Q: What does DD-r2SCANH with spin-orbit coupling give for olivine-type Ca2SiSe4?
A: The calculated band gap is 4.2 eV.

Task: estimate the optB86b-vdW result for monoclinic SrIn2I8 (C2/m, monoclinic).
Answer: calculated band gap 1.6 eV

Q: What does HSE06+D3 give for tetragonal CsAl2SbTe2 (P4_2/mmc, tetragonal)?
A: The calculated band gap is 1.7 eV.

Task: estimate the hybrid DFT (HSE06) result for orthorhombic NaSr2AsO4 (Pmn2_1, orthorhombic).
Answer: calculated band gap 4.6 eV

Q: What does hybrid DFT (HSE06) give for trigonal Sr3Bi4O9 (P3, trigonal)?
A: The calculated band gap is 2.9 eV.

Task: estimate the hybrid DFT (HSE06) result for NaBa2Nb5O15 (P4bm).
Answer: calculated band gap 4.1 eV
In experiments on NaBa2Nb5O15 (Cmm2), the band gap is 3.47 eV (single crystal, indirect, undoped polydomain crystal, grown from Na-poor composition, optical absorption).

Q: What does hybrid DFT (HSE06) give for (CPSF6)(C2PF6)(C2SF6)14 (Pm)?
A: The calculated band gap is 1.5 eV.

Q: What does G0W0 with spin-orbit coupling give for monoclinic ordered AgAlTe0.5S1.5 (C2, monoclinic)?
A: The calculated band gap is 2.9 eV.

Task: estimate the hybrid DFT (HSE06) result for monoclinic ordered Ba0.5Ca0.5WO4 (C2/m, monoclinic).
Answer: calculated band gap 6.5 eV

Task: estimate the SCAN result for tetragonal AlW2O6 (P4_2/mnm, tetragonal).
Answer: calculated band gap 0.0 eV

Q: What does hybrid DFT (HSE06) give for monoclinic SrBi2O4 (C2/m, monoclinic)?
A: The calculated band gap is 4.0 eV.

Q: What does G0W0 with spin-orbit coupling give for trigonal Rb4Hf4SnO12 (P-3m1, trigonal)?
A: The calculated band gap is 5.9 eV.

Q: What does hybrid DFT (HSE06) give for Al2GeO4 (Ama2)?
A: The calculated band gap is 5.3 eV.

Task: estimate the r2SCAN+rVV10 result for hexagonal CsTaW3Se2S6 (P6_3/mmc, hexagonal).
Answer: calculated band gap 1.6 eV

Task: estimate the hybrid DFT (HSE06) result for Ga4GeSb2Te (I-42m).
Answer: calculated band gap 0.9 eV

Task: estimate the DFT (r2SCAN) result for cubic Ac3Ru4Ge13 (Pm-3n, cubic).
Answer: calculated band gap 0.0 eV

Q: What does DFT (r2SCAN) give for Mg15Ti16RuO48 (R3)?
A: The calculated band gap is 1.8 eV.

Q: What does hybrid DFT (HSE06) give for monoclinic Zn10PdO12 (C2/m, monoclinic)?
A: The calculated band gap is 3.0 eV.

Q: What does hybrid DFT (HSE06) give for NaMg2Al2SbTe4 (C2)?
A: The calculated band gap is 2.8 eV.

Q: What does hybrid DFT (HSE06) give for monoclinic SrLaZnTaO6 (P2_1, monoclinic)?
A: The calculated band gap is 5.7 eV.

Task: estimate the DFT (r2SCAN) result for rhombohedral Sc2N (R-3m, rhombohedral).
Answer: calculated band gap 0.0 eV

Q: What does DFT (r2SCAN) give for tetragonal ScHf4N5 (I4/m, tetragonal)?
A: The calculated band gap is 0.0 eV.

Task: estimate the DD-r2SCANH with spin-orbit coupling result for orthorhombic RuTeSe (Pbca, orthorhombic).
Answer: calculated band gap 1.1 eV

Task: estimate the hybrid DFT (HSE06) result for tetragonal CuGaSi2P4 (I-42m, tetragonal).
Answer: calculated band gap 1.2 eV